Computed values

(101)-oriented IrLa surface (space group P4/mmm, tetragonal) by r2SCAN+rVV10 => work function 2.9 eV
Pt2CdZn (space group P4/mmm), (001) surface by PBE => work function 4.0 eV
(100)-oriented SnBa3O surface (space group Imma, orthorhombic) by r2SCAN+rVV10 => work function 1.7 eV
(10-2)-oriented ScCaGe2 surface (space group P2_1/m, monoclinic) by r2SCAN => work function 2.9 eV
AcPtSn (space group P21/c), (010) surface by r2SCAN+rVV10 => work function 3.3 eV
IrB (space group P-6m2), (11-20) surface by r2SCAN+rVV10 => work function 5.5 eV
(10-12)-oriented PtLi surface (space group P6_3/mmc, hexagonal) by PBE => work function 4.0 eV
(101)-oriented MoPa2 surface (space group I4/mcm, tetragonal) by r2SCAN+rVV10 => work function 3.7 eV
Y2NiPt (space group Fm-3m), (211) surface, no spin by r2SCAN => work function 3.1 eV
(331)-oriented Heusler AlZrPd2 surface (space group Fm-3m, cubic) by r2SCAN => work function 4.2 eV
Heusler Ni2ZrGa (space group Fm-3m), (110) surface, no spin by PBE => work function 3.9 eV
(11-20)-oriented IrBa surface (space group P6_3/mmc, hexagonal) by PBE => work function 2.5 eV